LiNbWO6 in R3 by PBE -> a-axis length 5.253 Å, lattice constant c 13.73 Å
NiIr in P4/mmm, (110) surface, 15.1 Å film by SevenNet-0 (machine-learned potential) -> E_surf 2.35 J/m²